Computed values

| formula | symmetry | method | result |
|---|---|---|---|
| LiLa2O2(PO4) | P2/c | r2SCAN+rVV10 | net spin moment 0.00 μB per atom |
| tetragonal CsN₃ | - | HSE06 | calculated band gap 5.49 eV |
| La₄PtZn | Pmn2₁ | r2SCAN | net spin moment 0.00 μB per atom |
| rock-salt ZnSe | - | r2SCAN | smallest principal plasma frequency ħω_p 2.37 eV; fraction of incident solar radiation absorbed by a flat surface 70 %; visible light transmission (VLT) at 200 nm film thickness 25 %; ratio of the second-largest to the largest principal plasma energy 1; reflectance at 555 nm 34 %; localised surface plasmon Q factor (−ε1/ε2) for 555 nm light 0.00 |
| ScNiGa5 | P4/mmm | r2SCAN+rVV10 | photon-energy span of the hyperbolic band 0.00 eV; C*ab 1; lightness in CIE L*a*b* colour space 82; a* (+ red, − green) -1; b* 0.00; smallest principal plasma frequency ħω_p 4.01 eV |
| ilmenite-type MnSnO₃ | - | r2SCAN+U | largest atomic magnetic moment 4.21 Bohr magnetons; net magnetization 0.00 T; energy gain of the FM state over the most stable alternative spin configuration -13 meV per magnetic atom |
| Zr₂MoO₆F₂ | Cmm2 | r2SCAN+rVV10 | lowest optical phonon frequency 94 cm⁻¹; frequency of the highest optical mode at the Γ point (LO–TO splitting included) 970 cm⁻¹ |
| Li₆NiZn₂Ge₃ | Imm2 | r2SCAN | heat of formation -0.37 eV per atom |
| Na₃PO₄ | Cmcm | r2SCAN+rVV10 | calculated Eg^dir 4.49 eV |
| NiBi₂Se | R3̄m | r2SCAN, from the Fermi surface | ⟨ωp⟩ 3.13 eV |
| CsAgTe | P6₃/mmc | r2SCAN | volume 37.8 Å^3/atom |
| Pt₂Be | I4/mmm | phonons alone in r2SCAN, at 300 K | mean free path of conduction electrons at 300 K with the r2SCAN meta-GGA 17.1 nm |